Computed values

DFT-HSE06 predicts that the (101) surface of Ti4CoBi2 (I4/mcm) (4.4 Å film) (remark: doubtful) has an electron affinity (EA) of 4.02 eV. DFT-HSE06 gives the Cd_{Al} defect (13-fold site) in TiFe₂Al₅ (I4/mmm) (1 in 20) (remark: doubtful: the cells may differ in a second way, such as a distortion that only some of them made, so their differences needn't come from the stated change) a substitution energy E_sub of 0.73 eV. PET-MAD-S 1.6 (machine-learned potential) predicts that the neutral V_{Zr} defect in Mg₃ZrIr₄ (P4/mmm) (32-atom cell, from the pure elements) has a formation enthalpy of 6.27 eV. r2SCAN+SOC gives Mg6IrPd2 (P-3m1) a V/N of 17.1 Å^3/atom. SevenNet-l3i5 (machine-learned potential) gives BeAg₂SiTe₂Se₂ (C2) an arithmetic mean of the Voigt and Reuss shear moduli of 14.74 GPa, an aggregate Young's modulus Y (VRH) of 39.72 GPa, a max. Γ phonon freq. (computed cell) of 471.7 1/cm, a mixing enthalpy with respect to I4̄ BeAg₂SiTe₄ and I4̄ BeAg₂SiSe₄ of 11.3 meV atom⁻¹, a Voigt-Reuss-Hill Poisson ratio ν_VRH of 0.347 and a longitudinal sound velocity v_l (polycrystalline) of 3.444 km s⁻¹. r2SCAN+rVV10 predicts that the (110) surface of Rb2Ni3S4 (Fmmm) (7.5 Å film) has an electron work function of 3.87 eV. DFT-r2SCAN predicts that Zn₄SnGeSi₂As₈ (P1) has a mean density of states in a window of roughly ±0.4 eV centred on E_F of 0.082 states/eV per atom and a mixing enthalpy with respect to P1 Zn₂GeSiAs₄ and P1 Zn₂SnSiAs₄ of 11.52 meV atom⁻¹. DFT (LDA) predicts that a nanosheet of AuF₂ (Cmce) (4 layers) (remark: doubtful: the k-mesh, or the interpolation on it, may be too coarse) has a mean density of states in a window of roughly ±0.2 eV centred on E_F of 0.414 states/eV per atom.